{"formula": "initially bare Si0.5Ge0.5(100), with buckled dimers (p(2×2)), after adsorbing 8.2 Cl per nm²", "case": "reaction Cl(g) → Cl(surface), 1.23 nm² cell", "xc": "rev-vdW-DF2//r2SCAN+rVV10", "remark": "r2SCAN+rVV10 missed its lab check on metals; a rebuilt layer, which a real surface needn't reach; one random arrangement of the alloy", "average ΔE of reaction over the coverage range from zero to the present coverage [eV]": -3.54}